Simulation summary

When an interstitial Li impurity in hydrogenated silicon carbonitride dielectric (amorphous SiCN:H, [H] = 39 at.%) (q = +1 e, averaged over the simulation cells) is calculated with r2SCAN (remark: the glass is a bond-switching model), the Bader charge of Li in the initial state of the migration is 0.90 e, the total magnetization at the starting point of the migration path is 0 Bohr magnetons, the nearest-neighbour distance of Li in the initial state of migration is 2.00 angstrom and the strain energy of the amorphous host at the initial state of the hop is 0.48 eV.